With r2SCAN+rVV10, we obtain for H2 adsorbed on a full inhibitor layer of octylphosphonic acid (bound by OctPO3H2 → PC8H18O3* + ½ H2; 5.0 per nm²) on clean TiN(100) surface (1.78 nm² supercell) a shortest distance from the molecule's H to the surface's Ti of 2.19 Å and a Bader net charge of the adsorbate of 0.00 e.
Calculations on H2 adsorbed on amorphous TiO₂ carrying chemisorbed O-Ru(C₆H₆)(chd·H)* (from Ru(C₆H₆)(chd) + O-H*, H added to chd), 4.1 OH per nm² (1.46 nm² supercell) with r2SCAN+rVV10 (remark: one patch of a glass that a learned potential made) yield a shortest distance from the molecule's H to the surface's Ti of 3.41 Å and a Bader net charge of the adsorbate of 0.00 e.